DFT results

At the r2SCAN with HSE06 band edges level, a H interstitial defect in alarsite (AlAsO4) (in the growth limit that most favours this defect) shows an E_f(q = +1, E_F = E_VBM) of -2.15 eV, an E_f(q = 0, E_F = E_VBM) of 2.01 eV and an E_f(q = -1, E_F = E_VBM) of 6.34 eV.
According to r2SCAN+rVV10 with HSE06 band edges, Se-site P in In4Se3 (Pnnm) (4g (0.35, 0.1, 0), in the defect's most favourable growth limit) has an E_f(q = 0, E_F = E_VBM) of 0.96 eV and an E_f(q = -1, E_F = E_VBM) of 0.96 eV.